Computed values

According to r²SCAN, ordered Mg0.5Cd0.25Zn0.25O in Cm has a computed smallest direct gap of 1.684 eV.

According to PBEsol, a (001) surface slab of LuSn2 (thickness ≈ 8 Å, Dy substituted for the outermost Lu) has a density of states within about 0.2 eV of the Fermi level of 1.610 states/eV per atom, a spin polarisation near the Fermi level of -69.37 % and a largest spin moment on one atom of 4.573 μB.

According to r²SCAN, the neutral point defect Mo_Ta in Ta2NbMo3 in P4/mmm (24-atom host supercell) has a mean outward shift of the defect site's first shell of neighbours of -0.021 Å and a largest shift of a host atom of 0.022 Å.

At the HSE06 level, the neutral point defect V_N (site 8 of 8) in ordered In0.125Ga0.5Al0.375N in P3m1 (48-atom host supercell) shows a computed widest gap near the Fermi level of 2.218 eV and a computed gap between filled and empty levels of 0.000 eV.

At the LDA level, the neutral point defect V_N (site 3 of 3) in Nb4WCr3N4 in Amm2 (24-atom host supercell) shows a density of states within about 0.4 eV of the Fermi level of 0.455 states/eV per atom.

At the MS-B86bl level, the neutral point defect V_F in TeP2O6F2 in P-3 (33-atom host supercell) shows a net spin moment of the cell of 1 μB and a largest spin moment on one atom of 0.263 μB.

According to r2SCAN+D3(BJ)-ATM, Fr2MoOCl5 in I4mm has a computed band gap of 1.6 eV.

At the HSE12s level, the (110) surface of Rb2Co2NiS4 in Fmmm (film thickness 4.9 Å) shows an electron affinity of 2.4 eV.

According to PBEsol+U, MgVO2 in I41/amd has a largest spin moment on one atom of 2.645 μB.

According to LDA, ZrV2Ga4 in I4/mmm has a density of states within about 0.2 eV of the Fermi level of 0.368 states/eV per atom.

At the BLYP level, the neutral point defect V_Hg in ordered Mg0.5Hg0.5SnTe2 in P2/m (32-atom host supercell) shows a density of states within about 0.4 eV of the Fermi level of 0.265 states/eV per atom.

According to HSE06, Y4NbN5 in I4 (remark: doubtful: it includes the strain energy of another functional's geometry) has a formation energy of -1.6 eV/atom.